crystal, system, functional, remark, "C 1s binding energy shift relative to C bonded to H, 2 C and Hf in gas-phase HfCp(NMe2)3 [eV]"
"hydroxylated monoclinic HfO2(-111) surface (2.3 terminal OH/nm², 2.3 bridging OH/nm²)", "C atom (in C5H5Hf; bonded to H, 2 C and Hf; one of 5 alike) of the adsorbed product of the step O-H* + (O)2Hf(C5H5)(NMe2)* → (O)3Hf(C5H5)* + HNMe2 (earlier: HfCp(NMe2)3 binds at O-H and loses NMe2 as HNMe2, then the grafted group loses NMe2 as HNMe2 to another O-H), 0.76 nm⁻² coverage", r2SCAN ΔSCF on r2SCAN+rVV10 geometries, not checked against measurements; the product may have lower forms, 0.16